Calculated properties

Compound  Case  Functional  WBI_min(Mo–O_carboxyl)  Largest Wiberg index of the Mo–O bonds to carboxyl donor atoms  Wiberg bond index between Mo and the amine N of the ligand  Smallest Mo–O Wiberg index among the oxo groups  WBI_max(Mo=O)  Mo–OH Wiberg bond index
[MoO2(C2H4NO2)(C2H5NO2)(OH)] in aqueous solution  distorted octahedral, singlet, ligand bound by 1 amine N and 2 carboxyl O, protonated at amine N; ligand, in any protonation state: glycinate  ωB97M-V/SMD//B3LYP-D4 with no outer waters  0.22  0.46  0.27  1.65  1.73  0.85